According to OFR2, PbSO [P2_13, cubic] (remark: doubtful: the average over energy may be far from the value at the Fermi level itself, and can even change the other way) has a density of states within about 0.4 eV of the Fermi level of 0.614 states/eV per atom.
According to DFT-PBEsol, Pb_Sn (8-fold site) in Zr5Sn4 [P6_3/mcm, hexagonal] (doped with 12.5% lead) has a density of states within about 0.4 eV of the Fermi level of 0.594 states/eV per atom.
At the DFT-PBEsol level, Cd substituting for Co in Co3Si [P63/mmc] (1 in 18) shows a density of states within about 0.4 eV of the Fermi level of 1.347 states/eV per atom.
At the DFT-PBEsol level, MnCoPt6 [P4/mmm] (remark: not the ground state) shows a density of states within about 0.4 eV of the Fermi level of 1.127 states/eV per atom, a spin polarisation near the Fermi level of -21.56 % and a largest spin moment on one atom of 3.759 μB.
At the MS-PBEl level, Al_Pd (4-fold site) in Fe2P-type Pd2Ge (doped with 5.56% aluminum) shows a density of states within about 0.4 eV of the Fermi level of 0.213 states/eV per atom.
At the DFT (r2SCAN) level, neutral v_Si (6-fold site) in Fe2Si3 [P-3m1, trigonal] (supercell of 30 atoms) shows a density of states within about 0.4 eV of the Fermi level of 0.535 states/eV per atom, a spin polarisation near the Fermi level of -7.16 % and a largest spin moment on one atom of 1.331 μB.
According to DFT (r2SCAN), AuIn2 [P31m] has a density of states within about 0.4 eV of the Fermi level of 0.405 states/eV per atom.
At the DFT-PBEsol level, neutral Ag_Au (site 3 of 4) in Au9AgIn2 [P4/mmm, tetragonal] (supercell of 24 atoms) shows a density of states within about 0.4 eV of the Fermi level of 0.311 states/eV per atom.
According to DFT (r2SCAN), a neutral Fe-on-Nb antisite in ZrNb2Fe9 [R-3m] (36-atom cell) has a density of states within about 0.4 eV of the Fermi level of 0.691 states/eV per atom, a spin polarisation near the Fermi level of -12.14 %, a net spin moment of the cell of 56.33 μB and a largest spin moment on one atom of 3.036 μB.
According to DFT (r2SCAN), PdNb2Se6 [C2/m] has a density of states within about 0.4 eV of the Fermi level of 0.186 states/eV per atom.
At the MS-B86bl level, a neutral Pd vacancy (10-fold site) in Pd7ZnAs2Te2 [I4/mmm] (24-atom cell) shows a density of states within about 0.4 eV of the Fermi level of 0.421 states/eV per atom.
According to DFT-PBEsol, HfTa2VC3 [R3m] has a density of states within about 0.4 eV of the Fermi level of 0.601 states/eV per atom.
At the mBEEF level, Mg2Ir5AlB2 [P4/mbm, tetragonal] shows a density of states within about 0.4 eV of the Fermi level of 0.289 states/eV per atom.
According to DFT (r2SCAN), Sr4Ca4Mg3Ag [P1, triclinic] has a density of states within about 0.4 eV of the Fermi level of 0.972 states/eV per atom.
At the DFT (r2SCAN) level, Co substituting for Ni (site 1 of 4) in IrPt4Ni7 [P-3m1] (3.57% Co) shows a density of states within about 0.4 eV of the Fermi level of 0.950 states/eV per atom, a spin polarisation near the Fermi level of -52.28 %, a net spin moment of the cell of 27.86 μB and a largest spin moment on one atom of 2.085 μB.
According to AM05, Sb substituting for Ge in YGe [Pnma] (1 in 16) has a density of states within about 0.4 eV of the Fermi level of 0.495 states/eV per atom.
At the v2-sregTM level, Au substituting for Zn (next to 4 Ag and 8 Zn) in Ag4Zn5 [I4/mmm] (1 in 15) (remark: doubtful) shows a density of states within about 0.4 eV of the Fermi level of 0.260 states/eV per atom.
According to MS0, Sb_Nb in Zr3NbC2N2 [P-6m2, hexagonal] (substituted fraction x = 1/4) has a density of states within about 0.4 eV of the Fermi level of 0.316 states/eV per atom.
According to DFT (r2SCAN), CoNi3Cu4 [P4mm, tetragonal] has a density of states within about 0.4 eV of the Fermi level of 0.648 states/eV per atom, a spin polarisation near the Fermi level of -53.16 % and a largest spin moment on one atom of 2.006 μB.
At the DFT-PBEsol level, Ta4AuSiC2 [P-6m2, hexagonal] shows a density of states within about 0.4 eV of the Fermi level of 0.439 states/eV per atom.
According to vdW-DF2, Ge_Al (next to 2 Co and 6 Fe) in FeCoAl2 [Pmma, orthorhombic] (substituted fraction x = 1/16) (remark: doubtful) has a density of states within about 0.4 eV of the Fermi level of 0.651 states/eV per atom and a spin polarisation near the Fermi level of -18.25 %.
According to N12, Zr_Mg in hexagonal magnesium diboride (doped with 4.17% zirconium) has a density of states within about 0.4 eV of the Fermi level of 0.212 states/eV per atom.
At the DFT (r2SCAN) level, Nb2W3Mo2 [R-3m, rhombohedral] shows a density of states within about 0.4 eV of the Fermi level of 0.444 states/eV per atom.
At the BLYP level, Y5Al3C4 [P4/mbm, tetragonal] shows a density of states within about 0.4 eV of the Fermi level of 0.329 states/eV per atom.
At the hybrid DFT (HSE06) level, neutral v_Ir in BaIr2O6 [P-31m, trigonal] (supercell of 27 atoms) shows a density of states within about 0.4 eV of the Fermi level of 0.302 states/eV per atom.
At the HISS level, neutral v_Pt in IrPtCuAl [F-43m, cubic] (supercell of 32 atoms) shows a density of states within about 0.4 eV of the Fermi level of 0.249 states/eV per atom.
At the BLYP level, neutral v_Nb (site 2 of 3) in Ti4Nb3 [P2_1/m, monoclinic] (supercell of 28 atoms) shows a density of states within about 0.4 eV of the Fermi level of 1.506 states/eV per atom.
At the DFT (r2SCAN) level, neutral v_Pt (site 2 of 2) in YRh2Pt [C2/m, monoclinic] (supercell of 36 atoms) shows a density of states within about 0.4 eV of the Fermi level of 0.692 states/eV per atom.
According to DFT-PBEsol, Co_Cr in SrCrNiP2 [I-4m2, tetragonal] (substituted fraction x = 1/5) has a density of states within about 0.4 eV of the Fermi level of 0.588 states/eV per atom.
According to optB88-vdW, Zr4NbZn3 [P4/mmm, tetragonal] has a density of states within about 0.4 eV of the Fermi level of 0.899 states/eV per atom.
At the rMS-RPBEl level, neutral v_Si (4-fold site) in Zr3Ni2Si4 [C2/m, monoclinic] (supercell of 27 atoms) shows a density of states within about 0.4 eV of the Fermi level of 0.473 states/eV per atom.
According to hybrid DFT (HSE06), Ti2Ta3Si4 [P21/c] has a density of states within about 0.4 eV of the Fermi level of 0.316 states/eV per atom.